At the DFT-PBEsol level, beta-Ge3N4 (space group P63/m) (+2.4% uniaxial strain along [1-100]) shows a volume of 12.5 Å³/atom.

At the MACE-MPA-0 (machine-learned potential) level, FeKCl3 (space group Pnma) (+1.5% biaxial strain in the (010) plane) shows an energy relative to the unstrained cell of 1.412 meV/atom and a mean in-plane stress, positive in tension of 0.597 GPa.

At the RPBE level, Ga5ScN6 (space group Cm) shows a calculated band gap of 2.08 eV.

At the r²SCAN+D3(BJ)-ATM level, MoSeTe (space group R3m) shows a lowest optical phonon at the zone centre (negative if imaginary) of 139.9 cm⁻¹, a mean electronic relative permittivity of 14.46 and a long-wavelength refractive index (mean over directions) of 3.803.

According to SevenNet-0 (machine-learned potential), Ba2TiMnO6 (space group Fm-3m) (remark: not the ground state) has a longitudinal speed of sound in a polycrystal of 5.982 km/s, a transverse speed of sound in a polycrystal of 3.517 km/s and an elastic Debye temperature of 496.1 K.

At the DFT-PBEsol level, GaMnNi2 (space group I4/mmm) (-3% uniaxial strain along [100]) shows a density of states within about 0.2 eV of the Fermi level of 0.408 states/eV per atom, a mean Fermi velocity of 4.439 10⁵ m/s, a spin polarisation near the Fermi level of 16.92 %, a largest spin moment on one atom of 3.098 μB, an energy relative to the unstrained cell of 4.028 meV/atom and a uniaxial stress, positive in tension of -3.613 GPa. In the lab, unstrained GaMnNi2 (L2_1 austenite, Fm-3m) shows an ordered moment of 3.84 μB (for Mn, neutron diffraction).

At the DFT-PBE level, Al4In4P4Sb3As (space group R3m) (+0.5% biaxial strain in the (0001) plane) shows a strain normal to the (0001) plane of -0.258 %.

According to MACE-MPA-0 (machine-learned potential), Al4PN3 (space group P-43m) has a lowest optical phonon at the zone centre (negative if imaginary) of 215.7 cm⁻¹.

According to HSE06@PBE, SnSe2 (tin(IV) selenide) (space group Ibam) (+1.5% uniaxial strain along [100]) (remark: doubtful: the k-points may have missed a band edge, or a crossing of bands) has a calculated smallest direct gap of 2.371 eV. Measurements on unstrained SnSe2 (CdI2 type (C6), P-3m1) find a smallest direct gap of 1.62 eV (direct transition, optical absorption).

At the LAK level, GdRu2 (space group Fd-3m) (remark: doubtful) shows a density of states within about 0.2 eV of the Fermi level of 0.772 states/eV per atom, a spin polarisation near the Fermi level of 44.56 % and a largest spin moment on one atom of 6.940 μB.

According to DFT-PBE, FeZrPb2O6 (space group Fm-3m) has a formation energy of -1.77 eV/atom.

At the DFT-PBE level, fluorite-type SiO2 (space group Fm-3m) shows a formation energy of -1.47 eV/atom. Experimentally, SiO2 (phase not stated) has a formation enthalpy of -911 kJ/mol, or -3.15 eV/atom (298 K, crystalline).